Calculations on LaInCu2O4 in #164 with DFT-r2SCAN yield an E_form of -1.85 eV per atom. Calculations on W2Mo2GeSi7 in #99 with optB86b-vdW yield a V/N of 13.8 Å³/atom.